Relaxed structures from a DFT study of Ni(CH2CHCH2)2 adsorbed on Ni/Si-terminated NiSi(111) precovered with 2.6 Si per nm²

They can include metastable forms and reference structures, such as a clean host or a free molecule. Learned potentials proposed many of the starting structures, and made any amorphous part.

A slab (C6H10Ni43Si51), relaxed in rev-vdW-DF2 with the first 51 atoms held:
110
Lattice="12.2077 0 0 -3.6401 9.4845 0 0 0 25" pbc="T T F"
Si 10.925 0.632 6
Si 5.643 3.794 6
Si 0.36 6.955 6
Ni 10.224 2.833 6.214
Ni 4.942 5.995 6.214
Ni -0.341 9.156 6.214
Si 5.426 0.475 6.349
Si 0.144 3.637 6.349
Si 7.069 6.798 6.349
Si 1.746 1.488 6.425
Si 8.671 4.65 6.425
Si 3.389 7.811 6.425
Ni 3.874 2.291 6.56
Ni -1.409 5.453 6.56
Ni 5.516 8.614 6.56
Si 8.455 1.331 6.774
Si 3.172 4.492 6.774
Si -2.11 7.654 6.774
Ni 6.365 2.25 7.511
Ni 1.083 5.412 7.511
Ni 8.008 8.573 7.511
Ni -0.119 1.743 7.78
Ni 6.806 4.905 7.78
Ni 1.523 8.066 7.78
Si 9.998 2.662 8.517
Si 4.716 5.824 8.517
Si -0.567 8.985 8.517
Ni 2.372 1.702 8.731
Ni 9.297 4.863 8.731
Ni 4.015 8.025 8.731
Si 6.102 0.357 8.942
Si 4.499 2.505 8.866
Si 0.82 3.518 8.942
Si -0.783 5.667 8.866
Si 7.745 6.68 8.942
Si 6.142 8.828 8.866
Ni 8.229 1.16 9.077
Ni 2.947 4.321 9.077
Ni -2.336 7.483 9.077
Si 0.603 0.2 9.291
Si 7.528 3.361 9.291
Si 2.246 6.522 9.291
Ni 10.721 1.119 10.028
Ni 5.438 4.28 10.028
Ni 0.156 7.441 10.028
Ni 4.236 0.612 10.296
Ni -1.046 3.773 10.296
Ni 5.879 6.934 10.296
Si 2.147 1.531 11.033
Si 9.072 4.692 11.033
Si 3.789 7.854 11.033
Ni 6.744 0.572 11.219
Ni 1.449 3.721 11.22
Ni 8.38 6.885 11.214
Si 8.879 1.371 11.436
Si 3.577 4.505 11.422
Si -0.125 5.552 11.45
Si -1.707 7.692 11.424
Si 6.807 8.701 11.445
Si 5.173 2.381 11.456
Ni 0.36 0.021 11.555
Ni 7.311 3.186 11.601
Ni 2.018 6.349 11.605
Si -0.323 2.233 11.803
Si 6.614 5.393 11.798
Si 1.328 8.563 11.773
Ni 4.499 6.296 12.533
Ni 9.792 3.177 12.57
Ni -0.806 9.454 12.662
Ni 4.947 8.89 12.817
Ni 3.319 2.545 12.877
Ni -1.959 5.791 12.88
Si 6.538 0.337 13.535
Si 1.247 3.528 13.513
Si 8.177 6.698 13.532
Ni 5.728 2.477 13.709
Ni 0.443 5.644 13.71
Ni 7.296 8.803 13.747
Si -2.792 9.288 13.817
Ni 1.236 8.106 13.938
Si 9.58 1.213 14.034
Ni -0.444 1.854 14.03
Si 7.877 2.917 13.988
Si 4.32 4.364 14.008
Ni 6.495 5 14.011
Si 2.602 6.105 13.991
Si 5.79 7.179 14.346
Si -0.94 7.505 14.269
Si 4.281 0.841 14.445
Si -1.093 4.071 14.374
Si 1.964 1.637 14.761
Si 8.914 4.849 14.864
Si 3.638 8.044 14.94
H -2.604 7.449 16.163
C -1.51 7.575 16.155
Ni 3.299 1.148 16.45
H 2.574 3.753 16.375
H -1.077 6.628 16.527
H 5.033 3.093 16.681
C 2.34 2.925 17.057
H 1.006 8.347 17.079
C -1.121 8.682 17.089
H 1.301 2.898 17.395
C 4.694 2.418 17.471
C 0.179 8.908 17.522
H -1.945 9.082 17.692
C 3.371 2.474 17.937
H 5.475 1.965 18.083
H 0.372 9.325 18.512
H 3.101 2.021 18.897

A slab (C6H10Ni43Si51), relaxed in rev-vdW-DF2 with the first 51 atoms held:
110
Lattice="12.2077 0 0 -3.6401 9.4845 0 0 0 25" pbc="T T F"
Si 10.925 0.632 6
Si 5.643 3.794 6
Si 0.36 6.955 6
Ni 10.224 2.833 6.214
Ni 4.942 5.995 6.214
Ni -0.341 9.156 6.214
Si 5.426 0.475 6.349
Si 0.144 3.637 6.349
Si 7.069 6.798 6.349
Si 1.746 1.488 6.425
Si 8.671 4.65 6.425
Si 3.389 7.811 6.425
Ni 3.874 2.291 6.56
Ni -1.409 5.453 6.56
Ni 5.516 8.614 6.56
Si 8.455 1.331 6.774
Si 3.172 4.492 6.774
Si -2.11 7.654 6.774
Ni 6.365 2.25 7.511
Ni 1.083 5.412 7.511
Ni 8.008 8.573 7.511
Ni -0.119 1.743 7.78
Ni 6.806 4.905 7.78
Ni 1.523 8.066 7.78
Si 9.998 2.662 8.517
Si 4.716 5.824 8.517
Si -0.567 8.985 8.517
Ni 2.372 1.702 8.731
Ni 9.297 4.863 8.731
Ni 4.015 8.025 8.731
Si 6.102 0.357 8.942
Si 4.499 2.505 8.866
Si 0.82 3.518 8.942
Si -0.783 5.667 8.866
Si 7.745 6.68 8.942
Si 6.142 8.828 8.866
Ni 8.229 1.16 9.077
Ni 2.947 4.321 9.077
Ni -2.336 7.483 9.077
Si 0.603 0.2 9.291
Si 7.528 3.361 9.291
Si 2.246 6.522 9.291
Ni 10.721 1.119 10.028
Ni 5.438 4.28 10.028
Ni 0.156 7.441 10.028
Ni 4.236 0.612 10.296
Ni -1.046 3.773 10.296
Ni 5.879 6.934 10.296
Si 2.147 1.531 11.033
Si 9.072 4.692 11.033
Si 3.789 7.854 11.033
Ni 6.737 0.571 11.221
Ni 1.457 3.724 11.202
Ni 8.38 6.886 11.237
Si 8.87 1.356 11.424
Si -0.122 5.544 11.448
Si -1.705 7.65 11.404
Si 6.827 8.709 11.433
Si 5.159 2.373 11.495
Si 3.59 4.489 11.461
Ni 0.383 0.029 11.598
Ni 7.298 3.18 11.616
Ni 2.025 6.331 11.597
Si -0.318 2.235 11.772
Si 6.607 5.391 11.798
Si 1.351 8.547 11.78
Ni 9.781 3.147 12.542
Ni -0.74 9.408 12.454
Ni 4.497 6.315 12.571
Ni 4.977 8.888 12.802
Ni -1.968 5.767 12.859
Ni 3.325 2.515 12.966
Si 6.551 0.342 13.527
Si 1.201 3.562 13.469
Si 8.206 6.668 13.562
Ni 0.401 5.664 13.716
Ni 7.369 8.796 13.71
Ni 5.722 2.436 13.791
Si -2.665 9.257 13.879
Si 9.589 1.189 14.029
Ni -0.469 1.855 13.967
Si 7.887 2.932 14.002
Ni 6.499 4.961 13.999
Si 2.586 6.019 13.974
Ni 1.268 8.086 13.964
Si 4.328 4.341 14.061
Si -1.123 4.054 14.344
Si 5.885 7.169 14.34
Si -0.914 7.619 14.309
Si 4.208 0.759 14.417
Si 1.874 1.74 14.762
Si 3.714 7.946 14.754
Si 8.918 4.874 14.952
Ni 0.014 8.867 16.17
H 1.486 6.732 16.543
H -2.74 8.977 16.517
C 2.058 2.068 16.619
H 2.58 9.178 16.628
H 2.848 2.827 16.754
H 1.116 2.502 17.004
C -1.89 9.074 17.196
C 2.41 0.795 17.347
C 0.768 7.142 17.251
C 1.734 9.408 17.283
H 0.067 6.426 17.685
H 5.422 0.902 17.766
C 1.001 8.366 17.895
H -1.823 8.302 17.964
H 3.036 0.933 18.233
H 0.417 8.595 18.792

A slab (C6H10Ni43Si51), relaxed in rev-vdW-DF2 with the first 51 atoms held:
110
Lattice="12.2077 0 0 -3.6401 9.4845 0 0 0 25" pbc="T T F"
Si 10.925 0.632 6
Si 5.643 3.794 6
Si 0.36 6.955 6
Ni 10.224 2.833 6.214
Ni 4.942 5.995 6.214
Ni -0.341 9.156 6.214
Si 5.426 0.475 6.349
Si 0.144 3.637 6.349
Si 7.069 6.798 6.349
Si 1.746 1.488 6.425
Si 8.671 4.65 6.425
Si 3.389 7.811 6.425
Ni 3.874 2.291 6.56
Ni -1.409 5.453 6.56
Ni 5.516 8.614 6.56
Si 8.455 1.331 6.774
Si 3.172 4.492 6.774
Si -2.11 7.654 6.774
Ni 6.365 2.25 7.511
Ni 1.083 5.412 7.511
Ni 8.008 8.573 7.511
Ni -0.119 1.743 7.78
Ni 6.806 4.905 7.78
Ni 1.523 8.066 7.78
Si 9.998 2.662 8.517
Si 4.716 5.824 8.517
Si -0.567 8.985 8.517
Ni 2.372 1.702 8.731
Ni 9.297 4.863 8.731
Ni 4.015 8.025 8.731
Si 6.102 0.357 8.942
Si 4.499 2.505 8.866
Si 0.82 3.518 8.942
Si -0.783 5.667 8.866
Si 7.745 6.68 8.942
Si 6.142 8.828 8.866
Ni 8.229 1.16 9.077
Ni 2.947 4.321 9.077
Ni -2.336 7.483 9.077
Si 0.603 0.2 9.291
Si 7.528 3.361 9.291
Si 2.246 6.522 9.291
Ni 10.721 1.119 10.028
Ni 5.438 4.28 10.028
Ni 0.156 7.441 10.028
Ni 4.236 0.612 10.296
Ni -1.046 3.773 10.296
Ni 5.879 6.934 10.296
Si 2.147 1.531 11.033
Si 9.072 4.692 11.033
Si 3.789 7.854 11.033
Ni 6.741 0.566 11.176
Ni 1.451 3.729 11.21
Ni 8.386 6.889 11.229
Si 8.867 1.353 11.429
Si 5.167 2.384 11.437
Si 3.568 4.535 11.42
Si -1.689 7.668 11.439
Si -0.088 5.556 11.456
Si 6.817 8.697 11.476
Ni 0.39 0.009 11.616
Ni 7.297 3.179 11.596
Ni 2.043 6.359 11.636
Si -0.322 2.227 11.8
Si 6.622 5.391 11.778
Si 1.327 8.542 11.763
Ni 4.568 6.282 12.476
Ni 9.753 3.155 12.552
Ni -0.796 9.462 12.567
Ni 3.3 2.605 12.805
Ni -1.962 5.749 12.84
Ni 4.961 8.896 12.879
Si 6.509 0.402 13.432
Si 1.26 3.507 13.517
Si 8.16 6.669 13.543
Ni 5.677 2.523 13.723
Ni 0.424 5.638 13.713
Ni 7.369 8.791 13.755
Si 9.598 1.206 14.036
Ni -0.422 1.809 14.007
Si 7.843 2.916 13.988
Si 4.233 4.465 13.989
Ni 6.451 4.993 13.978
Ni 1.234 8.2 13.952
Si -2.657 9.188 14.004
Si 4.166 0.915 14.263
Si -1.096 4.009 14.288
Si 5.789 7.174 14.334
Si -0.902 7.481 14.345
Si 2.453 6.068 14.526
Si 8.929 4.83 14.835
Si 3.622 8.093 14.844
Si 1.997 1.688 14.893
Ni 0.745 6.889 16.017
H 0.926 4.27 16.386
H 6.968 0.501 16.457
H -1.441 5.504 16.628
C 3.481 8.902 16.591
H 4.469 0.191 16.785
C 1.297 5.084 17.013
H 4.434 8.743 17.116
C -0.893 6.214 17.248
C 2.346 8.272 17.321
C 1.06 8.748 17.311
H 2.3 4.932 17.417
C 0.387 5.894 17.736
H -1.508 6.938 17.785
H 2.609 7.445 17.987
H 0.332 8.451 18.063
H 0.761 6.426 18.616

A slab (C6H10Ni43Si51), relaxed in rev-vdW-DF2 with the first 51 atoms held:
110
Lattice="12.2077 0 0 -3.6401 9.4845 0 0 0 25" pbc="T T F"
Si 10.925 0.632 6
Si 5.643 3.794 6
Si 0.36 6.955 6
Ni 10.224 2.833 6.214
Ni 4.942 5.995 6.214
Ni -0.341 9.156 6.214
Si 5.426 0.475 6.349
Si 0.144 3.637 6.349
Si 7.069 6.798 6.349
Si 1.746 1.488 6.425
Si 8.671 4.65 6.425
Si 3.389 7.811 6.425
Ni 3.874 2.291 6.56
Ni -1.409 5.453 6.56
Ni 5.516 8.614 6.56
Si 8.455 1.331 6.774
Si 3.172 4.492 6.774
Si -2.11 7.654 6.774
Ni 6.365 2.25 7.511
Ni 1.083 5.412 7.511
Ni 8.008 8.573 7.511
Ni -0.119 1.743 7.78
Ni 6.806 4.905 7.78
Ni 1.523 8.066 7.78
Si 9.998 2.662 8.517
Si 4.716 5.824 8.517
Si -0.567 8.985 8.517
Ni 2.372 1.702 8.731
Ni 9.297 4.863 8.731
Ni 4.015 8.025 8.731
Si 6.102 0.357 8.942
Si 4.499 2.505 8.866
Si 0.82 3.518 8.942
Si -0.783 5.667 8.866
Si 7.745 6.68 8.942
Si 6.142 8.828 8.866
Ni 8.229 1.16 9.077
Ni 2.947 4.321 9.077
Ni -2.336 7.483 9.077
Si 0.603 0.2 9.291
Si 7.528 3.361 9.291
Si 2.246 6.522 9.291
Ni 10.721 1.119 10.028
Ni 5.438 4.28 10.028
Ni 0.156 7.441 10.028
Ni 4.236 0.612 10.296
Ni -1.046 3.773 10.296
Ni 5.879 6.934 10.296
Si 2.147 1.531 11.033
Si 9.072 4.692 11.033
Si 3.789 7.854 11.033
Ni 6.733 0.57 11.226
Ni 1.458 3.722 11.204
Ni 8.378 6.887 11.236
Si 8.867 1.357 11.424
Si -1.704 7.644 11.405
Si 6.825 8.709 11.431
Si 5.158 2.373 11.497
Si 3.591 4.489 11.462
Si -0.116 5.541 11.452
Ni 0.38 0.029 11.59
Ni 7.297 3.18 11.617
Ni 2.028 6.328 11.6
Si -0.317 2.235 11.775
Si 6.609 5.391 11.797
Si 1.351 8.542 11.781
Ni -0.737 9.403 12.446
Ni 9.783 3.147 12.541
Ni 4.499 6.314 12.571
Ni 4.975 8.891 12.799
Ni -1.965 5.761 12.855
Ni 3.323 2.513 12.966
Si 6.535 0.338 13.534
Si 1.203 3.563 13.475
Si 8.218 6.673 13.564
Ni 0.404 5.662 13.731
Ni 7.373 8.8 13.704
Ni 5.714 2.431 13.8
Si -2.662 9.277 13.858
Si 9.59 1.192 14.028
Ni -0.467 1.857 13.974
Si 7.882 2.931 14
Ni 6.5 4.961 13.997
Si 2.588 6.024 13.985
Ni 1.248 8.079 13.966
Si 4.327 4.341 14.061
Si -1.127 4.051 14.35
Si 5.896 7.17 14.338
Si -0.944 7.594 14.26
Si 4.182 0.746 14.416
Si 3.729 7.953 14.738
Si 1.875 1.753 14.779
Si 8.912 4.874 14.957
Ni -0.051 8.851 16.201
H -2.82 9.06 16.337
C 2.099 2.041 16.644
H 2.172 7.41 16.657
H 6.174 0.36 16.774
H 2.952 2.728 16.78
H 1.203 2.544 17.053
C -2.019 9.057 17.08
C 2.347 0.723 17.341
C 1.491 8.013 17.264
C 1.672 9.416 17.293
H 0.173 6.336 17.599
C 0.345 7.399 17.775
H -2.101 8.259 17.816
H 4.935 0.526 18.127
H 2.88 0.786 18.296
H -0.196 7.844 18.611

A slab (C6H10Ni43Si51), relaxed in rev-vdW-DF2 with the first 51 atoms held:
110
Lattice="12.2077 0 0 -3.6401 9.4845 0 0 0 25" pbc="T T F"
Si 10.925 0.632 6
Si 5.643 3.794 6
Si 0.36 6.955 6
Ni 10.224 2.833 6.214
Ni 4.942 5.995 6.214
Ni -0.341 9.156 6.214
Si 5.426 0.475 6.349
Si 0.144 3.637 6.349
Si 7.069 6.798 6.349
Si 1.746 1.488 6.425
Si 8.671 4.65 6.425
Si 3.389 7.811 6.425
Ni 3.874 2.291 6.56
Ni -1.409 5.453 6.56
Ni 5.516 8.614 6.56
Si 8.455 1.331 6.774
Si 3.172 4.492 6.774
Si -2.11 7.654 6.774
Ni 6.365 2.25 7.511
Ni 1.083 5.412 7.511
Ni 8.008 8.573 7.511
Ni -0.119 1.743 7.78
Ni 6.806 4.905 7.78
Ni 1.523 8.066 7.78
Si 9.998 2.662 8.517
Si 4.716 5.824 8.517
Si -0.567 8.985 8.517
Ni 2.372 1.702 8.731
Ni 9.297 4.863 8.731
Ni 4.015 8.025 8.731
Si 6.102 0.357 8.942
Si 4.499 2.505 8.866
Si 0.82 3.518 8.942
Si -0.783 5.667 8.866
Si 7.745 6.68 8.942
Si 6.142 8.828 8.866
Ni 8.229 1.16 9.077
Ni 2.947 4.321 9.077
Ni -2.336 7.483 9.077
Si 0.603 0.2 9.291
Si 7.528 3.361 9.291
Si 2.246 6.522 9.291
Ni 10.721 1.119 10.028
Ni 5.438 4.28 10.028
Ni 0.156 7.441 10.028
Ni 4.236 0.612 10.296
Ni -1.046 3.773 10.296
Ni 5.879 6.934 10.296
Si 2.147 1.531 11.033
Si 9.072 4.692 11.033
Si 3.789 7.854 11.033
Ni 6.737 0.559 11.209
Ni 1.469 3.738 11.209
Ni 8.371 6.895 11.248
Si 8.854 1.35 11.415
Si 5.175 2.383 11.44
Si 3.601 4.552 11.434
Si -0.111 5.548 11.441
Si -1.697 7.684 11.432
Si 6.792 8.711 11.445
Ni 0.384 0.025 11.594
Ni 7.299 3.182 11.583
Ni 2.019 6.348 11.607
Si -0.298 2.24 11.763
Si 6.594 5.396 11.797
Si 1.324 8.553 11.794
Ni 9.747 3.111 12.613
Ni 4.524 6.355 12.608
Ni -0.774 9.478 12.557
Ni 3.316 2.576 12.803
Ni -1.98 5.724 12.826
Ni 4.968 8.929 12.915
Si 6.541 0.402 13.501
Si 1.252 3.502 13.526
Si 8.152 6.655 13.556
Ni 5.688 2.498 13.736
Ni 0.404 5.635 13.714
Ni 7.396 8.8 13.654
Ni -0.423 1.805 13.923
Si 7.832 2.992 13.906
Si 2.554 6.025 13.948
Si 4.306 4.37 14.009
Ni 6.476 5.009 13.995
Si -0.971 7.532 14.035
Ni 1.21 8.172 14.017
Si -2.679 9.263 13.995
Si 9.616 1.106 14.313
Si -1.095 4.016 14.321
Si 4.174 0.884 14.359
Si 5.909 7.279 14.53
Si 3.56 7.962 14.746
Si 2.005 1.722 14.905
Si 8.936 4.867 14.918
C 9.625 1.251 16.272
H 6.929 0.607 16.441
H 10.703 1.235 16.493
H 9.273 2.275 16.5
Ni 4.875 7.782 16.479
H 4.073 5.308 16.81
C 7.554 0.048 17.145
H 6.59 5.899 17.116
C 8.934 0.256 17.153
C 3.869 6.162 17.461
C 6.233 6.747 17.704
H 2.831 6.286 17.773
H 3.384 9.177 18.032
H 9.484 0.012 18.069
C 4.908 6.747 18.207
H 7.008 7.312 18.225
H 4.662 7.386 19.062
